Computed values

AB-type thermal ALD of Rh on the Rh(111) surface (A = Rh(hfac)(CO)₂, B = H₂O₂), doses: 10 Pa for 2 s then 100 Pa for 10 s, with 5 s purges, hfac: hexafluoroacetylacetonate
functional: a mean-field microkinetic model on rev-vdW-DF2 (worse than guessing on published processes)
remark: this model missed its lab check; depends on steps whose barriers are unknown; the model has no sink for the precursor's carbon, so any that stays limits growth; rests on which adsorbates are assumed to crowd each other; the precursor may go on decomposing, so the real window may end far lower; the film may be impure; near this end, may be a numerical spike; near this end, a gap in growth may be false, as a full layer can jam in the model
T_min of the ALD window (scan range 50–400 °C): 250 °C

thermal ALD of Ir on Ir(111) from IrH(CO)4, then H2O, doses: 10 Pa for 2 s then 100 Pa for 10 s, with 5 s purges
functional: a mean-field microkinetic model on r2SCAN+rVV10//rev-vdW-DF2 (worse than guessing on published processes)
remark: this model missed its lab check; the model has no sink for the precursor's carbon, so any that stays limits growth
T_min of the ALD window (scan range 50–400 °C): 75 °C

ruthenium thermal ALD on the Ru(10-15) surface by alternating Ru(TMM)(CO)₃ and O₃ pulses, doses: 10 Pa for 2 s then 100 Pa for 10 s, with 5 s purges, tmm: trimethylenemethane
functional: a mean-field microkinetic model on rev-vdW-DF2 (worse than guessing on published processes)
remark: this model missed its lab check; every site acts as a step edge in the model; the precursor already loosens a ligand as it lands; the model has no sink for the precursor's carbon, so any that stays limits growth; saturation is unsure, as dense layers rebuild the surface; rests on which adsorbates are assumed to crowd each other; the precursor may go on decomposing, so the real window may end far lower; the film may be impure
T_min of the ALD window (scan range 50–400 °C): 125 °C

thermal ALD of TaSi2 on Si-terminated TaSi2(10-12) from TaBr5, then SiH2I2, doses: 10 Pa for 2 s then 100 Pa for 10 s, with 5 s purges
functional: a mean-field microkinetic model on rev-vdW-DF2 (worse than guessing on published processes)
remark: this model missed its lab check; some by-products' volatility is assumed; rests on which adsorbates are assumed to crowd each other; a dose's limit may be the assumed depth at some temperatures
T_min of the ALD window (scan range 50–400 °C): 225 °C
upper temperature limit of the ALD window (scanned from 50 to 400 °C): 375 °C

thermal ALD of Mo on Mo(110) using Mo(CH₂CHCH₂)₄ and HCOOH, doses: 10 Pa for 2 s then 100 Pa for 10 s, with 5 s purges
functional: a mean-field microkinetic model on rev-vdW-DF2 (worse than guessing on published processes)
remark: this model missed its lab check; the precursor already loosens a ligand as it lands; the model has no sink for the precursor's carbon, so any that stays limits growth; saturation is unsure, as dense layers rebuild the surface; rests on which adsorbates are assumed to crowd each other; the precursor may go on decomposing, so the real window may end far lower; the film may be impure; near this end, deposition starts late, within 200 more cycles
T_min of the ALD window (scan range 50–400 °C): 400 °C

plasma-free, thermal ALD of TiSi₂ on the Si-terminated (111) face of its C54 polymorph, dosing TiF₄ before SiH₄, doses: 10 Pa for 2 s then 100 Pa for 10 s, with 5 s purges
functional: a mean-field microkinetic model on optB88-vdW//rev-vdW-DF2 (worse than guessing on published processes)
remark: this model missed its lab check; some by-products' volatility is assumed; saturation is unsure, as dense layers rebuild the surface; a dose's limit may be the assumed depth at some temperatures
T_min of the ALD window (scan range 50–400 °C): 225 °C
upper temperature limit of the ALD window (scanned from 50 to 400 °C): 400 °C